DFT results

Crystal & Symmetry & System & Method & Remark & Quadrupole coupling eQVzz/h of ²⁷Al [MHz] & Net spin on the atom (in its Voronoi cell) [electrons] \\
\hline
wurtzite AlN & P63mc & Zr on Al's site next to a vacancy of Al, charge +1, spin 3/2, about Cs symmetry, nucleus: Al with 4 N at 1.85 to 1.89 Å, 3.83 Å from the atom with the most spin, mean of 2 alike & DD-PBE0 on HSE06 geometries & the ground state is unsure & -6.07 & 0.000 \\
alpha-Al2O3 & No. 167 & zinc-on-aluminum substitution paired with a gallium-on-aluminum substitution, charge 0, spin 1/2, about C1 symmetry, nucleus: Al with 6 O at 1.83 to 1.98 Å, 1.88 Å from the atom with the most spin & r2SCAN on HSE06 geometries & HSE06, which gave the structure, may spread the hole too far & -2.11 & -0.004 \\